Computed values

r²SCAN+rVV10 predicts that Ga3BiO6 (Cmc21, #36) has a formation energy per atom of -1.94 eV atom⁻¹.
r²SCAN+U+rVV10 gives FeO(OH)·H2O (Cmc21) a formation energy per atom of -1.21 eV atom⁻¹. Measurements on Fe(OH)3 (phase not stated) find a formation enthalpy of -823 kJ/mol (298 K, precipitate).
r²SCAN+U gives AgMoPO4F2 (P212121, #19) a formation energy per atom of -2.14 eV atom⁻¹.
r²SCAN+rVV10 gives CuSrAsF7 (P-1, #2) a formation energy per atom of -2.73 eV atom⁻¹.
r²SCAN+U predicts that Re3FeMn3F21 (Cc, #9) has a formation energy per atom of -2.58 eV atom⁻¹.
r²SCAN predicts that Co3ZrGe3 (P21/m, #11) has a formation energy per atom of -0.15 eV atom⁻¹.
r²SCAN+U predicts that Mo2TaO6 (Pna21, #33) has a formation energy per atom of -2.47 eV atom⁻¹.
r²SCAN predicts that Al2Zn2O5 (Pmc21, #26) has a formation energy per atom of -2.56 eV atom⁻¹.
r²SCAN predicts that Ag2PdMo (P-1, #2) has a formation energy per atom of -0.03 eV atom⁻¹.
r²SCAN gives rutile-type zirconium dioxide (P42/mnm, #136) (NSP calculation) a formation energy per atom of -3.68 eV atom⁻¹. Measurements on ZrO2 (monoclinic, P21/c) find a formation enthalpy of -263.1 kcal/mol, or -3.803 eV/atom (298 K).
r²SCAN predicts that Ca5Si2 (Pbam, #55) has a formation energy per atom of -0.35 eV atom⁻¹.
r²SCAN+rVV10 gives Sc3AsSe6 (C2/m) a formation energy per atom of -1.49 eV atom⁻¹.
r²SCAN gives Pd3B2 (Pmn21, #31) (NSP calculation) a formation energy per atom of -0.20 eV atom⁻¹.
r²SCAN+rVV10 predicts that Pb2S (P4/nmm, #129) has a formation energy per atom of -0.43 eV atom⁻¹.
r²SCAN gives TiK2Rb2SiF12 (P-3m1, #164) a formation energy per atom of -3.47 eV atom⁻¹.
r²SCAN gives Pd2Si (palladium silicide) (I4/mmm, #139) a formation energy per atom of -0.62 eV atom⁻¹. As measured, Pd2Si (P-62m) has a formation enthalpy of -240.2 kJ/mol.
r²SCAN gives Ni2FeYGe2 (P-3m1, #164) a formation energy per atom of -0.54 eV atom⁻¹.
r²SCAN predicts that Zr2GeO6 (C2/c) has a formation energy per atom of -3.08 eV atom⁻¹.
r²SCAN gives ordered Ta0.5Nb0.5O2 (I41md, #109) a formation energy per atom of -2.80 eV atom⁻¹.
r²SCAN gives Co6InN3 (P4/nmm) a formation energy per atom of 0.06 eV atom⁻¹.
r²SCAN+rVV10 gives Zn2SnSb2Te (R3m) a formation energy per atom of -0.18 eV atom⁻¹.
r²SCAN predicts that Cu3RuSi3 (P63/mmc, #194) has a formation energy per atom of -0.04 eV atom⁻¹.
r²SCAN predicts that RhMn3B (Pm-3m, #221) has a formation energy per atom of -0.01 eV atom⁻¹.
HSE06 gives Al23KO34 (Amm2, #38) a formation energy per atom of -3.04 eV atom⁻¹.
r²SCAN predicts that AuFeSr2S4 (P4/mmm, #123) has a formation energy per atom of -1.24 eV atom⁻¹.
r²SCAN predicts that PtIn3 (Immm) has a formation energy per atom of -0.43 eV atom⁻¹.
r²SCAN gives TeO3 (tellurium trioxide) (P6/mmm, #191) (NSP calculation) a formation energy per atom of -0.83 eV atom⁻¹. In experiments on TeO3 (R-3c), the formation enthalpy is -348 kJ/mol, or -0.902 eV/atom (298 K).
r²SCAN gives SrAl2O4 (P63) a formation energy per atom of -3.32 eV atom⁻¹. In the lab, SrAl2O4 (SOL-A) shows a formation enthalpy of -559.4 kcal/mol (298 K).
r²SCAN+rVV10 gives Co2Y2Se5 (C2/m, #12) a formation energy per atom of -1.21 eV atom⁻¹.
r²SCAN+rVV10 predicts that AgTaSb2S6 (P21) has a formation energy per atom of -0.50 eV atom⁻¹.
r²SCAN+U predicts that WRuLi2O6 (P1, #1) has a formation energy per atom of -1.93 eV atom⁻¹.
r²SCAN predicts that AlPS4 (I-4) has a formation energy per atom of -0.68 eV atom⁻¹.